Computed values

compound, case, theory, remark, result
α-cristobalite SiO2 cut along the (101) plane and hydroxylated to 4.9 Q³ Si–OH groups per nm², "etch step (*O)3Sn(OH) + HCl(g) → (*O)3SnCl + H2O(g) (HCl replacing OH; Sn in place of the reacting Si atom), A_cell = 1.63 nm²", r2SCAN+rVV10, not checked against measurements, adsorption energy E_ads before reaction (negative = exothermic) -0.41 eV; overall reaction energy (isolated reactants to isolated products) -0.51 eV; ΔE (separated reactants → adsorbed products) -1.15 eV; desorption energy of the gas-phase product 0.64 eV
β-Si3N4(0001) surface with 6.0 NH2/nm² and 6.0 NH/nm², "reaction N-Si(SiCl3)Cl2* + NH3 → N-Si(SiCl3)Cl(NH2)* + HCl (co-reactant's ligand exchange; following N-H* + Si2Cl6 → N-Si(SiCl3)Cl2* + HCl; the grafted Si is bonded to one NH of the surface; SiCl3 = trichlorosilyl), in-plane supercell area 1.50 nm²", ωB97M-V//r2SCAN+rVV10, not checked against measurements, "E_ads before reaction (negative = bound) -0.54 eV; reaction energy ΔE, separated reactants → separated products 0.36 eV; reaction energy for the lowest-energy site found, between separated reactants and separated products 0.22 eV; ΔE_rxn from the separated reactants to the adsorbed products, prior to desorption 0.10 eV; desorption energy of the gaseous product 0.27 eV"
"Si(111), with one H on each top Si atom", "etch step (*Si)2Si(OH)2 + HF(g) → (*Si)SiF(OH)2 + *SiH (HF breaking the Si-Si back bond; once the site has reacted with 1 H2O), 1.15 nm² cell", rev-vdW-DF2//r2SCAN+rVV10, not checked against measurements, "E_ads before reaction (negative = bound) -0.50 eV; energy of reaction, separated reactants to product -1.04 eV"
adsorbate-free Si(001)-(2×1), "reaction C2H4(g) → C2H4* (addition to dangling bonds; one C atom bonds to each site) at neighbouring atoms of two dimers in one row (bare Ge and bare Ge), in-plane supercell area 2.36 nm²", rev-vdW-DF2//r2SCAN+rVV10, not checked against measurements, E_ads before reaction (negative = bound) -0.59 eV